According to r2SCAN+rVV10, a Hf atom (in Br3Hf; bonded to 3 Br, and to 2 O of the surface) of reacted HfBr4 (split into Br3Hf (on O and Si) and Br (on Si)) on dried amorphous SiO2, with strained, exposed Si and 1.4 free OH per nm² (coverage 0.69 per nm²) (remark: one small patch, and a learned potential made the glass; the surface is metastable, as it has a lower form; other products may be lower) has a shortest bond length Hf-Br of 2.47 Å, a longest bond length Hf-Br of 3.07 Å, a shortest bond length Hf-O (to the surface) of 1.90 Å, a longest bond length Hf-O (to the surface) of 1.97 Å and a height above the adsorbate-free surface's top heavy atom of 0.1 Å.

At the r2SCAN+rVV10 level, a Hf atom (bonded to 4 Br, and to 3 O of the surface) of intact adsorbed HfBr4 on 4H-SiC(0001):OH (all top Si atoms singly terminated) (surface coverage 1.02 nm⁻²) (remark: an idealized termination) shows a shortest bond length Hf-Br of 2.56 Å, a longest bond length Hf-Br of 2.66 Å, a shortest bond length Hf-O (to the surface) of 2.27 Å, a longest bond length Hf-O (to the surface) of 2.44 Å and a height above the adsorbate-free surface's top heavy atom of 1.7 Å.